When an N atom (bonded to 2 Si of the surface) of reacted NF3 (split into N (on Si) and 3 × F (on Si)) on Si(100)-(2×1), with one Cl on each dimer atom (coverage 0.85 per nm²) is calculated with r2SCAN ΔSCF on r2SCAN+rVV10 geometries (remark: not checked against measurements; other products may be lower), the ΔBE(N 1s) vs. gas-phase NF₃ (reference N bonded to 3 F) is -12.92 eV, the initial-state component of the N 1s binding energy shift with respect to N coordinated by 3 F atoms in gaseous NF₃ is -8.30 eV and the final-state term of ΔBE(N 1s) vs. gas-phase NF₃ (reference N bonded to 3 F) is -4.62 eV.

When substitutional titanium on the indium site (TiIn) in rhombohedral ZnInGaO₄ (IGZO) in #160 (ordered structure, +1 charge state, defect concentration 1×10²⁰ cm⁻³, 300 K, RTA, electron-phonon scattering neglected) is calculated with r2SCAN + T-matrix and Boltzmann transport (remark: this method missed its lab check on dopants that give free carriers; the defect's scattering is probably a little low; the change in the bonds probably reaches beyond the atoms calculated; the real, disordered material conducts heat much less well), the phonon frequency f_50 at 50% of the accumulated κ_ph is 1.6 THz and the mean free path below which phonons carry 50% of the heat is 230 nm.

We ran transition-state theory on HSE06-D3(BJ)//r2SCAN+rVV10 on the reaction O-H* + RuO4 → O-RuO3(OH)* on dried amorphous SiO2, with strained, exposed Si and 1.4 free OH per nm² (1.45 nm² cell, gas at 10 Pa) (remark: r2SCAN+rVV10 missed its lab check on sticking probabilities; one patch of a glass that a learned potential made; the slab has a lower form; with estimated vibrations) and found that its log10[k(250 °C)/s⁻¹] for the adsorbed precursor state reacting is -1.3.

We ran r2SCAN+rVV10 on an unsupported (101) nanosheet comprising 5 cationic layers of t-HfO₂ (P42/nmc) (hkl for a 3.6 × 3.6 × 5.2 Å cell, adsorbate-free, in-plane cell optimized, areas quoted as cleaved) (remark: not checked against measurements; the film left that phase as it relaxed, and what it became depends on the search) and found that its surface excess energy per unit area relative to the parent crystal, averaged over both sides is 1.101 J m-2, its relative energy with the bulk monoclinic (P21/c) phase set to zero is 434.9 meV per cation and its magnitude of the vacuum potential step across the slab is 0.01 eV.

We ran r2SCAN+rVV10 on the reaction Mo(PhEt)2 → Mo(PhEt)* + PhEt (Mo(PhEt)2 = bis(ethylbenzene)molybdenum) at a full inhibitor layer of butanal (bound by butanal → C4H8O*; 0.9 per nm²) on amorphous Si₃N₄ with 4.3 NH₂ and 4.3 NH per 100 Å² of surface (in-plane cell area 1.16 nm²) (remark: not checked against measurements; crowded by its periodic images; from a constrained structure, not a true saddle; its edge-sharing tetrahedra may be unusually reactive; one patch of a glass that a learned potential made; the slab has a lower form) and found that its activation energy from the adsorbed state is 1.48 eV.

We ran ωB97M-V//ωB97X-D3(BJ) on the gas-phase dissociation SeCl(OEt)⁺ → Se(OEt)⁺ + Cl (remark: not checked against measurements) and found that its ΔE_diss(0 K) is 2.64 eV.

We ran DFT (PBEsol) on sulfur interstitial at an ⟨a⟩ edge dislocation with (0001) glide plane in hexagonal Ru (elemental ruthenium) in #194 (slip vector 1/3⟨11-20⟩, slip plane (0001), line sense along ⟨1-100⟩, linear defect density 1 per 9.3 Å) and found that its d_NN(S) at the dislocation core is 2.2 Å, its Löwdin atomic charge of S at the dislocation core is 0.16 e, its distance of the lowest-energy site from the dislocation core centre is 2.3 Å and its excess Voronoi cell volume at its preferred segregation site in the solute-free core is 7.3 %.

We ran r2SCAN+rVV10//rev-vdW-DF2 on adsorbed CH₂CH on ε-TaN(10-11) (N termination) (remark: the same calculation in rev-vdW-DF2 missed its lab check) and found that its energy of formation from CH₄(g) and H₂(g) is 0.81 eV.

When the reaction SiHI2* → SiI2* + H* on Si-terminated ZrSi2(021) (axes c < a < b) is calculated with rev-vdW-DF2 (remark: not checked against measurements), the reaction energy at infinite separation of the adsorbed species is -0.45 eV.

When *Al(CH₃)I₂ → *Al(CH₃)I + *I over Mo(110) is calculated with harmonic transition-state theory on r2SCAN+rVV10//rev-vdW-DF2 (remark: the same calculation in rev-vdW-DF2 missed its lab check on barriers; an adsorbate has partly split; a pose with a barely broken bond is lower; the path may not begin at the reactant's pose), the log10 k_b (s⁻¹ per site, unit coverages) at 300 °C is -20.1.

We ran PBEsol + Boltzmann transport with a constant mean free path on cubic TiRe in #221 (structure optimized with r2SCAN) (remark: the same calculation in r2SCAN missed its lab check) and found that its apparent carrier concentration from the magnitude of the mean Hall coefficient at 295 K is 4.01 ×10²² cm⁻³ and its carrier Hall mobility normalised to a mean free path of 1 nm at 295 K is 2.48 cm² V⁻¹ s⁻¹.